DFT results

Compound & Case & Method & Remark & Most stable charge state [e] \\
\hline
an extra Sr atom in amorphous HfO2 & Fermi level at mid-gap & PBEsol on r²SCAN geometries & not checked against measurements; a learned potential made the glass & 2 \\